Calculated properties

Crystal; Space group; Case; Theory; Remark; Result
NaH (sodium hydride); Fm-3m, #225; +2.4% strain applied along the [001] axis; PBE+D3(BJ); -; "energy relative to the unstrained cell 1.068 meV/atom; uniaxial stress, positive in tension 1.087 GPa"
LaSiGeTaO₈; I-4m2, #119; (100) biaxial strain, ε = -1.5%; GGA-PBEsol; doubtful; energy relative to the unstrained cell 8.500 meV/atom